{"formula": "Bi3O2S3", "sg": "I4/mmm", "case": "interstitial Mg", "xc": "r²SCAN+rVV10, against HSE06's band edges", "donor ionization energy [eV]": 0.02, "depth of the defect's deepest level from the nearer band edge [eV]": 0.26}
{"formula": "Sb16Se21S3", "sg": "P-1", "case": "Sr on Sb's site", "xc": "r²SCAN+rVV10, against HSE06's band edges", "donor ionization energy [eV]": 1.19, "acceptor level above the VBM [eV]": 0.28, "depth of the defect's deepest level from the nearer band edge [eV]": 0.28}
{"formula": "AgHg2BS4", "sg": "Pmn21", "case": "As on S's site", "xc": "r²SCAN, against HSE06's band edges", "donor ionization energy [eV]": 0.88, "acceptor level above the VBM [eV]": 0.80, "depth of the defect's deepest level from the nearer band edge [eV]": 0.80}